Calculated properties

r2SCAN gives the point defect Cr_{Si} in orthorhombic copper zinc silicon selenide (space group Pmn2₁) (1/4 substitution) a total spin magnetic moment of the cell of 2 μB and a maximum atom-resolved spin moment of 2.700 μB.